We ran r2SCAN on ThRuBN [#129] and found that its E_f is -1.08 eV atom⁻¹.

We ran r²SCAN+rVV10 on PbPtTe [#198] and found that its E_f is -0.42 eV atom⁻¹.

When CsGaH3 [R-3m] is calculated with r2SCAN, the E_f is -0.28 eV atom⁻¹.

We ran r2SCAN on NaAl(SO₄)₂ [#147] and found that its E_f is -2.00 eV atom⁻¹.

When CrB-type ZrSi is calculated with BEEF-vdW, the E_f is -0.93 eV atom⁻¹. Measurements on ZrSi (phase not stated) find a formation enthalpy of -35 kcal/mol (298 K).

When Sr₂AlSbO₆ [#12] is calculated with r2SCAN, the E_f is -2.79 eV atom⁻¹.

We ran r2SCAN on BaIrB [#64] and found that its E_f is -0.38 eV atom⁻¹.

We ran r2SCAN on YNiH₃ [#221] and found that its E_f is -0.50 eV atom⁻¹.

We ran r2SCAN on Y6UO12 [R-3] and found that its E_f is -3.83 eV atom⁻¹.

We ran PBEsol on Li₂Pd [#139] and found that its E_f is -0.31 eV atom⁻¹.

When KBaNb2N4 [P4mm] is calculated with r2SCAN, the E_f is -1.11 eV atom⁻¹.

When CsNaAc2O4 [P63/mmc] is calculated with r2SCAN, the E_f is -2.73 eV atom⁻¹.